formula & symmetry & case & theory & remark & result & experiment \\
\hline
ordered Sn$_{0.375}$Ge$_{0.625}$ & P3m1, #156 & - & PBE & - & cell volume per atom 28 A^3/atom & - \\
BST 50/50 & P4/mmm, #123 & under uniaxial strain of +1.5% in the [001] direction & PBEsol & - & electron band mass 0.55 m_e & - \\
CsCaH3 & Pm-3m & +1% biaxial strain in the (111) plane & PBEsol & - & directionally averaged hole effective mass (harmonic mean) 0.729 m_e & - \\
cubic Laves phase LuAl2 & Fd-3m & - & PBEsol & - & lowest optical phonon frequency at Γ (imaginary shown as negative) 110.3 1/cm & - \\
InCr$_2$FeO$_4$Cl$_4$ & - & 2D form & PBE & not the ground state & maximum spin magnetic moment on a single atom 3.667 μ_B & - \\
Ca$_3$Ce$_3$CdPb & R$\bar{3}$m, #166 & - & MACE-MPA-0 (machine-learned potential) & - & compression modulus 30 GPa & - \\
Bi2RuFeO6 & C2/m & at 3 GPa & r2SCAN+rVV10 & - & D(E) averaged from about 0.2 eV below to about 0.2 eV above E$_F$ 0.306 states/eV per atom; spin polarization near E$_F$ -84.14 %; maximum spin magnetic moment on a single atom 3.995 μ_B & - \\
GeSb$_2$Se$_4$ & - & 2D form, in-plane uniaxial ε = +2%, ⊥ shortest lattice translation & PBE & doubtful & work function 4.9 eV & - \\
PbAg2O2 & I41/amd & - & PBEsol & - & lowest optical phonon frequency at Γ (imaginary shown as negative) -202.8 1/cm & - \\
Pb3Zr2TiO9 & Pm & - & PW91 & - & calculated band-gap energy 2.6 eV & - \\
Er3MnC4 & #71 & - & PBE & - & cell volume per atom 13 A^3/atom & - \\
fluorite-type CoSi2 & Fm-3m & -2% biaxial strain in the (001) plane & LDA & - & lowest optical phonon frequency at Γ (imaginary shown as negative) 328.2 1/cm & - \\
ordered Hf$_{0.5}$Zr$_{0.5}$S$_2$ & P$\bar{3}$m1, #164 & biaxial ε$_∥$ = +1.6%, (0001) plane & PBE+D3(BJ) & - & a 3.675 Å; c lattice constant 11.39 Å; calculated density 4.962 g/cm3; nearest-neighbor distance averaged over all atoms 2.560 Å; shortest Hf–neighbor distance in the first coordination shell 2.556 Å; longest Hf–X distance (X = first-shell neighbor) 2.556 Å & - \\
Mo2SSe3 & - & sheet, +1.5% biaxial strain in its plane & rSCAN & doubtful & conduction band minimum below the vacuum level 4.6 eV & - \\
rutile iridium(IV) oxide & - & under uniaxial strain of -1% in the [110] direction & r2SCAN & - & D(E) averaged from about 0.2 eV below to about 0.2 eV above E$_F$ 0.472 states/eV per atom; elastic strain energy 1.647 meV/atom; uniaxial tensile stress (negative in compression) -4.995 GPa & - \\
GaNbC$_2$ & P3m1, #156 & - & revPBE & - & D(E) averaged from about 0.4 eV below to about 0.4 eV above E$_F$ 0.293 states/eV per atom & - \\
Fe$_2$Ni$_5$ & Immm, #71 & - & PBE & - & D(E) averaged from about 0.2 eV below to about 0.2 eV above E$_F$ 1.027 states/eV per atom; spin polarization near E$_F$ -68.06 %; maximum spin magnetic moment on a single atom 2.704 μ_B & - \\
ordered Sn$_{0.5}$Ge$_{0.5}$Te & Cm, #8 & biaxial ε$_∥$ = +2.25%, (001) plane & PBE & - & cell volume per atom 32 A^3/atom & - \\
W2Mo2S7Te & P3m1 & +2.25% biaxial strain in the (0001) plane, other dimensions held & PBE+D3(BJ) & - & elastic strain energy 14.74 meV/atom; average of the two in-plane principal stresses (tension taken as positive) 5.733 GPa & - \\
NbSn3S8 & Cmmm & at 1.5 GPa & optB88-vdW & - & cell volume per atom 23 A^3/atom & - \\
CSiO$_4$ & I4$_1$md, #109 & under uniaxial strain of +2.4% in the [110] direction & r2SCAN & - & cell volume per atom 10 A^3/atom & - \\
ordered W$_{0.5}$Mo$_{0.5}$Te$_2$ & P$\bar{6}$m2, #187 & pressurized to 4.5 GPa & HSE06@PBE & - & calculated smallest direct gap 1.395 eV & - \\
W$_2$Mo$_2$S$_5$Se$_3$ & - & 2D form & r2SCAN & doubtful & E$_{vac}$ − E$_{VBM}$ 5.5 eV & - \\
BaPbSO$_6$ & F$\bar{4}$3m, #216 & - & LDA & - & compression modulus 113 GPa & - \\
ordered Nb$_{0.5}$Ta$_{0.5}$N & P$\bar{3}$m1, #164 & - & MACE-MPA-0 (machine-learned potential) & - & compression modulus 394 GPa & - \\
4H-elemental silicon & - & - & Tersoff (force field) & - & G$_{VRH}$ 51.87 GPa; E$_{VRH}$ 132.2 GPa; elastic tensor component C$_{11}$ 172.1 GPa; elastic tensor component C$_{12}$ 69.52 GPa; elastic tensor component C$_{13}$ 51.81 GPa; elastic tensor component C$_{33}$ 189.8 GPa & Si (Fd-3m): shear modulus 66.2 GPa, Young's modulus 165 GPa (single crystal, whisker) \\
orthorhombic tridymite (silicon(IV) oxide) & C222$_1$, #20 & under uniaxial strain of +0.75% in the [100] direction & non-SCC DFTB (tight binding) & - & elastic strain energy 0.109 meV/atom; uniaxial tensile stress (negative in compression) 0.338 GPa & - \\
BaSnN$_2$C$_2$S$_2$Cl$_2$ & Pm, #6 & biaxial ε$_∥$ = -0.8%, (001) plane & PET-OMat-S (machine-learned potential) & - & cell volume per atom 24 A^3/atom & - \\
HfSi$_2$O$_6$ & C222, #21 & - & PBE & - & electron band mass 0.57 m_e & - \\
SnCdSSe & - & 2D form, biaxially strained in plane by +0.8% & LDA & - & calculated band-gap energy 0.7 eV & - \\
In$_2$GaAs$_2$Sb & P3m1, #156 & - & LAK & doubtful: it includes the strain energy of another functional's geometry & ΔE$_f$ -0.3 eV/atom & - \\
LiAuClI & Pmm2, #25 & - & r2SCAN+D4 & - & electron band mass 0.30 m_e & - \\